First-principles data

Compound, Symmetry, Case, Method, Remark, Result, expt.
Nb3Co2RuSi3, P3m1, -, SevenNet-l3i5 (machine-learned potential), -, softest optical mode frequency at q = 0 (negative if unstable) 85.80 cm^-1, -
CaYB2Se6, R-3, -, rSCAN, "doubtful: the average over energy may be far from the value at the Fermi level itself, and can even change the other way", density of electronic states g(E) within roughly 0.2 eV on either side of the Fermi level 0.705 states/eV per atom, -
ScIr2Cd, Fm-3m, -, LDA, -, bulk modulus B0 210 GPa, -
NbTe4, P4/mcc, (100) in-plane biaxial strain of +1.5%, N12, -, strain energy 2.640 meV per atom; avg. in-plane stress (+ = tension) 1.271 GPa, -
ordered W0.75Mo0.25N, Fmm2, -, PBEsol+DMFT, -, maximum PM-phase persistent d-shell moment 0.130 Bohr magnetons; max. instantaneous d moment 1.709 Bohr magnetons; effective mass enhancement 1.038, -
Na2ScInCl6, R3, +1.5% uniaxial strain along [1-100], r2SCAN, doubtful, conduction-band effective mass 5.43 m0, -
HfZrSi2C4, P3m1, -, r2SCAN-L, -, optical absorption threshold at 10 per micron 1.111 eV; 589 nm reflectivity 26.97 %; real refractive index (589 nm) 3.035; extinction coefficient k at 589 nm 0.584; real refractive index (193 nm) 2.374; extinction coefficient k at 193 nm 2.444, -
TiPdGe, Pnma, -1% biaxial strain in the (100) plane, PBEsol, -, density of electronic states g(E) within roughly 0.4 eV on either side of the Fermi level 0.447 states/eV per atom; strain energy 2.876 meV per atom; avg. in-plane stress (+ = tension) -3.008 GPa, -
ordered ZnS0.5Te0.5, I-42d, -, SCAN0, -, theoretical Eg^dir 3.449 eV, -
PtZrSe3Te, Pm, -0.75% uniaxial strain along [001], HSE06, doubtful, theoretical Eg^dir 0.390 eV, -
Bi2Te3, P-3m1, -, rev-vdW-DF2, -, conduction-band effective mass 0.10 m0, "Bi2Te3 (tetradymite, R-3m): electron mass = 0.58 m_e (density-of-states)"
CaMn2Sb2, P-3m1, -, PBEsol, not the ground state, orbital magnetic moment of the most magnetic element 0.039 Bohr magnetons, -
La2Au6In, Fm-3m, on the lattice of Sr2Au6In, vdW-DF3-opt2, doubtful, density of electronic states g(E) within roughly 0.2 eV on either side of the Fermi level 0.535 states/eV per atom, -
Ti2Pd2GaSb, Ama2, -, PBEsol, doubtful: it relaxed to a cell whose proportions differ from the given one's by over 8%, V/N 18.2 Å3/atom, -
Cs2MnF4, I4/mmm, -, HSE06, not the ground state, θD from elastic constants 215.6 K, -
RhPdAs, P4/nmm, -, HISS, -, V/N 15.2 Å3/atom, -